Simulation summary

Formula  Symmetry  System  Theory  Result
Sc₂BiSe  Pmmn, #59  -  HSE06  elastic Debye temperature θ_D 296.0 K
Sc₂C  P-3m1, #164  -  rMS-RPBEl  formation energy from the elements -0.47 eV/atom
Hf₃PtS₄Te₄  R3m, #160  -  PBEsol  average DOS within approximately ±0.4 eV of the Fermi level 0.221 states/eV per atom
CoMn2Ni6  C2/m  on the lattice of CoPd2Ni6  PBEsol  net magnetization 1.24 Bohr magnetons per atom